Calculated properties

NbMo2ReS8 in Pm, sheet, 1 layer by PBE+D3(BJ) => mean NN distance 2.401 Å, vertical height h between the lowest and highest atoms 3.207 Å, lattice parameter a 3.169 Å, lattice constant b 10.97 Å
BaTaS3 in P63/mmc, (10-10) surface, 11.7 Å film by PBEsol => mean NN distance 2.614 Å, height difference between the highest and lowest nuclei in the film 10.01 Å, minimum interatomic distance 2.450 Å
β-InGaO3, (100) surface plane, 6.4 Å thick layer by PBEsol => mean NN distance 1.914 Å, height difference between the highest and lowest nuclei in the film 4.289 Å, minimum interatomic distance 1.850 Å
θ-Al2O3 in C2/m, (110) surface plane, 11.4 Å thick layer by PBE => mean NN distance 1.781 Å, height difference between the highest and lowest nuclei in the film 10.91 Å, minimum interatomic distance 1.738 Å
MgPb in C2/m, (001) surface plane, 10.7 Å thick layer by PBE => mean NN distance 3.139 Å, height difference between the highest and lowest nuclei in the film 8.308 Å, minimum interatomic distance 3.127 Å
Au2SnTe3 in Imm2, (100) surface plane, 4.6 Å thick layer by PBEsol => mean NN distance 2.657 Å, height difference between the highest and lowest nuclei in the film 2.699 Å, minimum interatomic distance 2.629 Å
BeCd2SSe2 in Imm2, (010) surface plane, 18.4 Å thick layer by PBE => mean NN distance 2.350 Å, height difference between the highest and lowest nuclei in the film 16.32 Å, minimum interatomic distance 2.220 Å
Ni3Al4 in C2/m, (001) surface, 4.6 Å film by PBE => mean NN distance 2.376 Å, height difference between the highest and lowest nuclei in the film 2.989 Å, minimum interatomic distance 2.362 Å
VO2(R), (100) surface plane, 6.8 Å thick layer by LDA => mean NN distance 1.800 Å, height difference between the highest and lowest nuclei in the film 6.476 Å, minimum interatomic distance 1.755 Å
Si2CGe in P3m1, (11-20) surface, 5.2 Å film by PBE => mean NN distance 2.005 Å, height difference between the highest and lowest nuclei in the film 4.655 Å, minimum interatomic distance 1.801 Å
W2Re in Fmmm, (001) surface plane, 19.9 Å thick layer by PBEsol => mean NN distance 2.672 Å, height difference between the highest and lowest nuclei in the film 17.55 Å, minimum interatomic distance 2.631 Å
WVO4 in Cmmm, (010) surface plane, 3.4 Å thick layer by PBE => mean NN distance 1.944 Å, height difference between the highest and lowest nuclei in the film 2.584 Å, minimum interatomic distance 1.930 Å
Ta2Si in I4/mcm, (101) surface plane, 3.9 Å thick layer by PBE => mean NN distance 2.600 Å, height difference between the highest and lowest nuclei in the film 2.444 Å, minimum interatomic distance 2.526 Å
L11 NiCu in R-3m, (10-10) surface plane, 5.7 Å thick layer by PBEsol => mean NN distance 2.409 Å, height difference between the highest and lowest nuclei in the film 4.785 Å, minimum interatomic distance 2.347 Å
RuCoAl in I4mm, (100) surface plane, 7.1 Å thick layer by PBEsol => mean NN distance 2.443 Å, height difference between the highest and lowest nuclei in the film 5.773 Å, minimum interatomic distance 2.359 Å
Hf2W2N5 in C2/m, (010) surface plane, 8.5 Å thick layer by PBEsol => mean NN distance 2.056 Å, height difference between the highest and lowest nuclei in the film 6.697 Å, minimum interatomic distance 1.991 Å